Compound & Space group & Functional & ΔE$_f$ [eV/atom] \\
\hline
intermetallic Pt$_{10}$In$_5$Ga & P2/m & r2SCAN & -0.52 \\
Cd$_2$Si$_2$SbPAs$_2$ & C2 & r2SCAN & -0.15 \\